Calculated properties

| Compound | Space group | System | Method | Result |
|---|---|---|---|---|
| HgCdZn | Ama2 | - | r²SCAN+rVV10 | crystallographic density Dx 10.56 g/cm3; energy relative to competing phases 80 meV per atom; cohesive energy 1.18 eV atom⁻¹; D(EF) 0.22 per eV per atom |
| NiVSi2O7 | P1, no. 1 | - | r²SCAN+U | crystallographic density Dx 3.98 g/cm3 |
| LaNiAsO6 | P6_322, no. 182 | - | r²SCAN, quasi-harmonic to first order | r2SCAN thermal pressure coefficient at room temperature 2.08 MPa/K; axial thermal expansivity along a at room temperature from r²SCAN 5.7 ppm/K; axial thermal expansivity along b at room temperature from r²SCAN 5.7 ppm/K; r²SCAN linear thermal expansion coefficient αc at room temperature 1.4 ppm/K |
| CaCo2O4 | P2_1/m, no. 11 | - | r²SCAN | atomic volume 10.7 Å³/atom |
| Hg3CdO4 | P-43m, no. 215 | - | HSEsol | calculated energy gap 0.00 eV |
| Ca2InO(OH)3 | P3m1, no. 156 | - | r²SCAN | E_form -1.91 eV atom⁻¹ |
| Se5S | P2/c | temperature: 600, bands: hse06, carriers: electrons, doping: 19 | r²SCAN's bands fitted to HSE06's (with spin-orbit coupling) | band gap used in the calculation (HSE06 with spin-orbit coupling) 1.56 eV |
| ZnFeO(PO4) | Cc | - | r²SCAN+U | E_form -2.07 eV atom⁻¹ |
| Na2B14P2O5N14H2 | P-1, no. 2 | - | r²SCAN+rVV10 | crystallographic density Dx 2.22 g/cm3; cohesive energy 6.23 eV atom⁻¹ |
| Ti2Nb4V4O11 | C2/m | - | r²SCAN+U | E_form -2.38 eV atom⁻¹ |
| Tl5IBr8 | I-4 | - | DD-RSH-CAM with spin-orbit coupling | calculated energy gap 1.78 eV |
| Na4Eu(CN2)3 | Im-3m, no. 229 | - | HSE06, on the structure from r²SCAN | ion-clamped dielectric constant from the HSE06 hybrid functional 3.38 |
| TaCuSi | I4/mmm, no. 139 | - | r²SCAN | E_form -0.42 eV atom⁻¹ |
| Gd3CuO6 | P-1, no. 2 | - | r²SCAN+U | crystallographic density Dx 7.84 g/cm3; energy relative to competing phases 27 meV per atom |
| PrOs2Si2 | I4/mmm, no. 139 | (001)-oriented surface | r²SCAN | electron work function 2.13 eV |
| NaTaTe2 | P6_3/mmc, no. 194 | - | r²SCAN | bulk modulus K 52 GPa |
| BeSiS3 | C2221 | bands: hse06, direction: fastest, kelvin: 300, field: 20, length: 50 | ensemble Monte Carlo (on r²SCAN's valleys corrected by HSE06) | electron vd,max 1.23 10⁷ cm/s; electric field to reach 90% of the maximum electron drift velocity 91 kV/cm; electron drift velocity reduction from E_peak to 2E_peak 6 %; drift velocity of electrons in an electric field of 20 kV/cm 0.55 10⁷ cm/s; ensemble-averaged electron energy at a field strength of 20 kV/cm 0.054 eV; average electron transit velocity for the first 50 nm traveled in a 20 kV/cm field 0.48 10⁷ cm/s |
| Fe3Co2NiSi2 | Amm2, no. 38 | - | r²SCAN | maximum local magnetic moment 2.64 μB; spontaneous magnetization 1.42 T; magnitude of the spin polarisation of the Fermi-level density of states 21 %; energy gain of the FM state over the most stable alternative spin configuration 23 meV per magnetic atom |
| MnSi3P5 | P1, no. 1 | - | r²SCAN | shear modulus 100 GPa; elastic modulus 234 GPa |
| SrPd3Sb5 | P6/mmm | no spin | r²SCAN | crystallographic density Dx 7.28 g/cm3; cohesive energy 3.34 eV atom⁻¹; D(EF) 0.518 per eV per atom |
| Mg6NbO8 | Cmmm, no. 65 | - | r²SCAN | bulk modulus K 160 GPa |
| As2Te2S | R-3m, no. 166 | - | r²SCAN+D4 | E_form -0.03 eV atom⁻¹ |
| Hf6O | P-31c, no. 163 | (11-23)-oriented surface | r²SCAN | surface energy per unit area 2.09 J/m2 |
| CuSbTeS | Pnma, no. 62 | - | HSE06 | E_form -0.20 eV atom⁻¹ |